{"formula": "molybdenum", "sg": "Im-3m, No. 229", "case": "(100) cleavage with La replacing Mo atoms at the fracture plane, lanthanum sheet concentration 2.52/nm², equivalent to 1 in every 4 primitive planar cells, neutral supercell, split at an interlayer distance of 1.58 Å", "xc": "r2SCAN+rVV10 on r2SCAN geometries", "remark": "not checked against measurements; r2SCAN probably overstates the clean faces' magnetism", "change in the rigid work of separation per La atom (from the pure crystal's) [eV]": -3.73, "peak traction (in rigid separation, estimated at r2SCAN's peak opening) [GPa]": 34.4, "relative change in the peak traction (from the pure crystal's, estimated at r2SCAN's peak opening) [%]": -22.9}